First-principles data

With AM05, we obtain for RhPt2Cu2Ni3 (C2/m) (remark: doubtful: it includes the strain energy of another functional's geometry) a ΔE_mix vs. I4/mmm RhPt2Cu5 and I4/mmm RhPt2Ni5 of -9.183 meV atom⁻¹.